formula	case	functional	remark	result
non-crystalline In–Ga–Zn oxide with [In]:[Ga]:[Zn] = 2:1:1	O atom (of those within 4 Å) whose 1s level changes most at an O vacancy (charge 0)	r2SCAN with a full core hole	such values missed their lab check; a learned potential made the glass; some sites may ionize in a larger cell; some sites include a lasting rearrangement of the glass	normalized first moment of the O K-edge absorption spectrum over 528–548 eV (1 eV broadening, calibrated to the measured ZnO peak, 3-site average for O bound to 3 In) 538.17 eV; E_centroid (O K-edge XAS, 528–548 eV, 1 eV broadening, calibrated to expt. ZnO peak, avg. of the 3 sites bonded to 3 In + 1 Zn) 538.34 eV; normalized first moment of the O K-edge absorption spectrum over 528–548 eV (1 eV broadening, calibrated to the measured ZnO peak, 3-site average for O bound to 4 In) 538.35 eV; O K-edge XAS centroid (528–548 eV, 1 eV broadening, calibrated to the measured ZnO peak, averaged over the 3 O sites bonded to 1 In, 1 Ga and 2 Zn) 538.68 eV; O K-edge onset shift relative to the same atom without the defect, averaged over 33 sites -0.33 eV; O K-edge XANES onset shift vs. the same atom without the defect (min of 33 sites) -1.14 eV
non-crystalline In–Ga–Zn oxide with [In]:[Ga]:[Zn] = 3:1:1	random O atom, pristine structure	r2SCAN with a full core hole	such values missed their lab check; a learned potential made the glass	center of gravity of the O K-edge absorption spectrum between 528 and 548 eV (broadened by 1 eV, calibrated against the measured peak of ZnO, lowest of 64 sites) 537.89 eV; max E_centroid across 64 sites for O K-edge XAS (528–548 eV, 1 eV broadening, calibrated on the measured ZnO peak) 539.01 eV; O K-edge centroid scatter (1σ, 64 sites) 0.23 eV; E_centroid (O K-edge XAS, 528–548 eV, 1 eV broadening, calibrated to expt. ZnO peak, avg. of the 15 sites bonded to 2 In + 1 Ga) 538.39 eV; O K-edge XAS centroid (528–548 eV, 1 eV broadening, calibrated to the measured ZnO peak, averaged over the 7 O sites bonded to 2 In, 1 Ga and 1 Zn) 538.57 eV; E_centroid (O K-edge XAS, 528–548 eV, 1 eV broadening, calibrated to expt. ZnO peak, avg. of the 5 sites bonded to 2 In + 2 Zn) 538.42 eV